Q: What does r2SCAN+rVV10 give for a neutral Ga vacancy in Rh5Ga2Ge (Pbam) (32-atom cell)?
A: The mean density of states in a window of roughly ±0.4 eV centred on E_F is 0.633 states/eV per atom.

Task: estimate the WC result for Hg substituting for Al (Hg(Al)) (next to 8 Al, 3 Mo and 1 W) in WMo2Al8 (C2/m) (substituted fraction x = 1/24).
Answer: mean density of states in a window of roughly ±0.4 eV centred on E_F 0.297 states/eV per atom

Task: estimate the HISS result for a neutral O interstitial in YSc7 (Fm-3m) (32-atom cell).
Answer: mean density of states in a window of roughly ±0.4 eV centred on E_F 1.256 states/eV per atom

Task: estimate the WC result for neutral antisite Ru on the Pt sublattice (Ru(Pt)) in Ru5Pt (P-62m) (calculated in a cell of 36 atoms).
Answer: mean density of states in a window of roughly ±0.4 eV centred on E_F 0.902 states/eV per atom

Task: estimate the DFT (PBEsol) result for a neutral Ni-on-Al antisite in LaPtNiAl (R3m) (32-atom cell).
Answer: mean density of states in a window of roughly ±0.4 eV centred on E_F 0.568 states/eV per atom

Q: What does LAK give for a neutral As self-interstitial (As(i)) in FeZrAs2 (P4/nmm) (calculated in a cell of 32 atoms)?
A: The mean density of states in a window of roughly ±0.4 eV centred on E_F is 0.455 states/eV per atom.

Task: estimate the DFT (r2SCAN) result for Ta2B (I4/mcm).
Answer: mean density of states in a window of roughly ±0.4 eV centred on E_F 0.405 states/eV per atom

Q: What does DFT (PBEsol) give for neutral O in an interstitial position (O(i)) in Zr8CN7 (P4/mmm) (calculated in a cell of 32 atoms)?
A: The mean density of states in a window of roughly ±0.4 eV centred on E_F is 0.269 states/eV per atom.